Calculations on HCOOH* dissociation into HCOO* + H* on the Ir(111) surface at an acac coverage of 1.9 nm⁻² (1.61 nm² cell, acac: acetylacetonate) with harmonic transition-state theory on RPBE//rev-vdW-DF2 yield a log10 k_f(200 °C) in s⁻¹ of 12.0, a log10 k_f(300 °C) in s⁻¹ of 12.2, a log10 k_f(400 °C) in s⁻¹ of 12.3 and a log10 of the reverse rate constant in s⁻¹ at 300 °C, per site at unit coverages of 8.5.
Calculations on the decomposition of surface-bound CH₃CH₂I to surface-bound CH₂CH₂I and H on Ru(0001) with 4.9 coadsorbed C₂H₅ per nm² (surface cell area 1.02 nm²) with harmonic transition-state theory on RPBE//rev-vdW-DF2 (remark: the layer has a lower arrangement that the search missed; the barrier may be too high, as the path starts above the reactants' lowest state; the search may have missed a lower arrangement of the layer; the reactant is unbound in this method, so this means little) yield a log10 k_f(200 °C) in s⁻¹ of -3.1, a log10 k_f(300 °C) in s⁻¹ of -0.5 and a log10 k_f(400 °C) in s⁻¹ of 1.4.